We ran scalar-relativistic LDA on the Ar + Ar system (two neutral atoms in free space) (classical trajectories on the repulsive branch of the lowest potential curve found, at the stated c.m. energy) (remark: the same calculation in r2SCAN missed its lab check on noble gases' repulsion below 80 eV) and found that its diffusion cross-section Q⁽¹⁾ at E = 100 eV is 3.64 Å², its diffusion cross-section Q⁽¹⁾ at E = 300 eV is 2.03 Å², its diffusion cross-section Q⁽¹⁾ at E = 1000 eV is 0.888 Å² and its diffusion cross-section Q⁽¹⁾ at E = 3000 eV is 0.382 Å².

We ran rev-vdW-DF2 on the surface reaction CNH$_{2}$_ads → NH$_{2}$_ads + C$_{ads}$ at the Al-terminated (110) surface of Al$_{3}$Ti (remark: this method missed its lab check) and found that its reaction barrier measured from the adsorbed reactant is 0.91 eV.